Calculated properties

When VPtTe4 (space group P2/m) (+0.75% uniaxial strain along [001]) is calculated with DFT-LDA, the density of states within about 0.2 eV of the Fermi energy is 0.650 states/eV per atom, the spin polarization near E_F is 53.09 % and the largest single-site spin moment (m_max) is 1.614 μB.